Calculated properties

r2SCAN+D3(BJ) gives AlGaSe₃ [Cmc2₁] (uniaxial ε_[001] = +2%, ε_⊥ = 0) a mean distance to the nearest neighbour of 2.420 Å, a shortest distance from Se to its first shell of neighbours of 2.380 Å and a longest distance from Se to its first shell of neighbours of 2.740 Å.